First-principles data

| Formula | Symmetry | Method | vib. free energy (50 K) [meV atom⁻¹] | vib. free energy (100 K) [meV atom⁻¹] | vib. free energy (200 K) [meV atom⁻¹] | vib. free energy (298 K) [meV atom⁻¹] | vib. free energy (600 K) [meV atom⁻¹] | vib. free energy (1000 K) [meV atom⁻¹] |
|---|---|---|---|---|---|---|---|---|
| wurtzite GeSi | P63mc | DFT-r2SCAN | 49 | 47 | 34 | 13 | -92 | -288 |
| BaC8N8Pt2Rb2 | P4/mmm | DFT-r2SCAN | 91 | 87 | 70 | 46 | -64 | -261 |
| Ag2Cs2Te4Zr | C222 | r2SCAN+rVV10 | 15 | 6 | -28 | -74 | -259 | -564 |
| marcasite lithium superoxide | Pnnm | DFT-r2SCAN | 73 | 72 | 64 | 49 | -33 | -196 |